Simulation summary

Cs3K2AgSb2 [R-3m], Cd substituting for Ag, 1 in 4 by r2SCAN+rVV10 => calculated largest spacing between adjacent energy levels near the Fermi level 1.387 eV, calculated energy of the lowest unoccupied state relative to the highest occupied state 0.000 eV